Simulation summary

* otherwise H-passivated Si(001)-(2×1) surface, band of the antisymmetric Si-H stretch of SiH3 bonded to Si (2 modes per cell) at the reacting site after the step Si2H6(g) → SiH3* + SiH3* (at the two atoms of one dimer (bare Si and bare Ge)), 2.4 nm² per periodic cell: r2SCAN+rVV10 (remark: the product may have lower forms) average bond length for the stretching mode 1.486 angstrom, Cartesian spring constant between the bonded atoms along the internuclear axis 16.5 eV/Å²
* β-Si3N4(0001) with 6.0 NH2 and 6.0 NH per nm², band of the symmetric Si-H stretch of SiH2 bonded to I and N (one mode per cell) at the reacting site after the step N-H* + SiH2I2 → N-SiH2I* + HI, 1.5 nm² cell: GGA-PBEsol (remark: the product may have lower forms) average bond length for the stretching mode 1.494 angstrom
* (101)-oriented alpha-cristobalite SiO2 with 4.9 Q3 Si-OH surface sites per nm², band of the symmetric C-H stretch of CH2 bonded to C and N (the higher in wavenumber of 2 such; one mode per cell) at the reacting site after the step O-H* + Hf(NEtMe)4 → O-Hf(NEtMe)3* + HNEtMe, 1.6 nm² per periodic cell: rev-vdW-DF2 (remark: the product may have lower forms) average bond length for the stretching mode 1.110 angstrom
* bare AlN(10-10), band of the antisymmetric N-C stretch of CH3 bonded to N (mixed with the skeletal bend at Al bonded to four N; one mode per cell) at the reacting site after the step SiMe3(NMe2) → SiMe3* + NMe2*, 0.9 nm² per periodic cell: rev-vdW-DF2 (remark: the product may have lower forms) average bond length for the stretching mode 1.450 angstrom
* hydroxylated α-Al2O3(0001) (15.3 bridging OH/nm²), band of the O-H stretch of hydrogen-bonded OH bonded to two Al and Hf (2 modes per cell) at the reacting site after the step O-H* + Hf(MeCp)2Me(OMe) → O-Hf(MeCp)2(OMe)* + CH4, 1.4 nm² per periodic cell: r2SCAN+rVV10 (remark: the product may have lower forms) average bond length for the stretching mode 0.981 angstrom, Cartesian spring constant between the bonded atoms along the internuclear axis 40.6 eV/Å², d(H···O) 1.98 angstrom